In2Sb2TeSe5 (space group Pm)
functional: BEEF-vdW
remark: doubtful: the reference from which the result counts may be unsound
energy of mixing from InSbTe3 and InSbSe3 in the R3m structure: 15.50 meV/atom

ordered InSbTe1.5Se1.5 (space group Pm, #6)
functional: PET-MAD-S 1.6 (machine-learned potential)
remark: doubtful: it includes the strain energy of another functional's geometry
energy of mixing from InSbTe3 and InSbSe3 in the R3m structure: 9.126 meV/atom